Simulation summary

- BaWO4 (I41/amd): PBE (remark: doubtful: it includes the strain energy of another functional's geometry) energy relative to the Cmcm structure -110.0 meV/atom
- Ag$_{2}$S (Cmcm), P21/c before relaxation: r2SCAN energy relative to the Cmcm structure 0.23 meV/atom
- AlLaO$_{3}$ (I4/mcm): LDA (remark: doubtful: it includes the strain energy of another functional's geometry) energy relative to the Cmcm structure -109.4 meV/atom
- HfSi$_{2}$ (P6/mmm): r2SCAN (remark: doubtful: it includes the strain energy of another functional's geometry) energy relative to the Cmcm structure 427.1 meV/atom
- LiOH (P4/nmm): PBE+D3 energy relative to the Cmcm structure -56.94 meV/atom
- ilmenite (FeTiO$_{3}$): PET-OMat-S (machine-learned potential) energy relative to the Cmcm structure -122.3 meV/atom
- alpha-NaOH, P21/m before relaxation: PBEsol+D3 energy relative to the Cmcm structure 0.00 meV/atom
- HCrO$_{2}$ (I4/m): MACE-MPA-0 (machine-learned potential) energy relative to the Cmcm structure 53.58 meV/atom
- AuO$_{2}$ (Fm$\bar{3}$m): r2SCAN (remark: doubtful: it includes the strain energy of another functional's geometry) energy relative to the Cmcm structure 280.1 meV/atom
- alpha-cristobalite SiO2 (P41212): non-SCC DFTB (tight binding) energy relative to the Cmcm structure -15.26 meV/atom
- SnTe (Pnma): PBE (remark: doubtful: it includes the strain energy of another functional's geometry) energy relative to the Cmcm structure -4.66 meV/atom
- CuNaO$_{2}$ (Cmc2$_{1}$): r2SCAN energy relative to the Cmcm structure 54.94 meV/atom
- rock-salt HgS (Fm-3m), started as rocksalt: r2SCAN (remark: doubtful: it includes the strain energy of another functional's geometry) energy relative to the Cmcm structure -87.15 meV/atom
- ZrSi2 (I4/mmm): PBEsol (remark: doubtful: it includes the strain energy of another functional's geometry) energy relative to the Cmcm structure 266.4 meV/atom
- B1 PbSe, R3m before relaxation: LDA (VWN) (remark: doubtful: it includes the strain energy of another functional's geometry) energy relative to the Cmcm structure -44.98 meV/atom
- RuSrO$_{3}$ (Imma): SevenNet-0 (machine-learned potential) energy relative to the Cmcm structure -32.66 meV/atom
- V$_{2}$NaO$_{5}$ (Pmmn), Pmmn before relaxation: r2SCAN+rVV10 (remark: doubtful: it includes the strain energy of another functional's geometry) energy relative to the Cmcm structure -54.29 meV/atom
- CsCl-type AgCl: r2SCAN energy relative to the Cmcm structure 93.39 meV/atom
- GeS (P63/mmc): revPBE (remark: doubtful: it includes the strain energy of another functional's geometry) energy relative to the Cmcm structure 76.95 meV/atom
- β-tin Ge: PBE (remark: doubtful: it includes the strain energy of another functional's geometry) energy relative to the Cmcm structure 144.3 meV/atom
- BaGe (P63/mmc), started as NiAs type: PET-OMAD-S (machine-learned potential) energy relative to the Cmcm structure 531.1 meV/atom
- full-Heusler AlFeCo$_{2}$: EAM (force field) energy relative to the Cmcm structure 2.29 meV/atom
- CsCl-type TlI (Pm$\bar{3}$m): LDA (VWN) (remark: doubtful: it includes the strain energy of another functional's geometry) energy relative to the Cmcm structure 20.49 meV/atom
- VBiSe$_{4}$ (P2$_{1}$/m), P21/m before relaxation: PBE+D3(BJ) energy relative to the Cmcm structure -10.06 meV/atom